Computed values

reaction OsOCl4(g) + e⁻ → OsOCl3⁺(g) + Cl(g) + 2e⁻
functional: PBE0-D3(BJ)//ωB97X-D3(BJ)
remark: not checked against measurements
reaction threshold energy from thermochemistry at 0 K: 11.49 eV

reaction SiF2Br(g) + e⁻ → SiFBr⁺(g) + F(g) + 2e⁻
functional: r2SCAN-D4//ωB97X-D3(BJ)
remark: not checked against measurements
reaction threshold energy from thermochemistry at 0 K: 14.45 eV

the gas-phase dissociative electron attachment e⁻ + TeH(OMe) → Te(OMe)⁻ + H
functional: CCSD(T)//ωB97X-D3(BJ)
remark: not checked against measurements
reaction threshold energy from thermochemistry at 0 K: 0.74 eV

BBr3⁺ + CO + 2e⁻ channel in electron ionization of gas-phase BBr3(CO)
functional: CCSD(T)//ωB97X-D3(BJ)
remark: not checked against measurements
reaction threshold energy from thermochemistry at 0 K: 10.45 eV

gas-phase dissociative electron attachment e⁻ + V(iPr)Cl3 → VCl3 + iPr⁻
functional: r2SCAN-D4//ωB97X-D3(BJ)
remark: not checked against measurements
reaction threshold energy from thermochemistry at 0 K: 2.19 eV

the gas-phase dissociative ionization e⁻ + CHCl2I → CHClI⁺ + Cl + 2 e⁻
functional: r2SCAN-D4//ωB97X-D3(BJ)
reaction threshold energy from thermochemistry at 0 K: 11.00 eV

Cl atom elimination from BiOCl upon gas-phase electron capture to leave the BiO⁻ anion
functional: r2SCAN-D4//ωB97X-D3(BJ)
remark: not checked against measurements
reaction threshold energy from thermochemistry at 0 K: 1.59 eV

gas-phase dissociative electron attachment e⁻ + BEt2Cl → BEt2⁻ + Cl
functional: B2GP-PLYP-D3(BJ)//ωB97X-D3(BJ)
remark: not checked against measurements
reaction threshold energy from thermochemistry at 0 K: 5.12 eV